DFT results

Q: What does BEEF-vdW on rev-vdW-DF2 geometries give for an ordered monolayer of the amine C12H27N (R-NH2 → RNH2*, R = dodecyl) on pristine (111) facet of Ni (grafting density 4.81 molecules/nm², 1 per simulation cell) (remark: not checked against measurements; uncertain by about 0.2 μB)?
A: The adsorption-induced change in the spin magnetic moment of the ferromagnetic slab is -0.2 μB per molecule.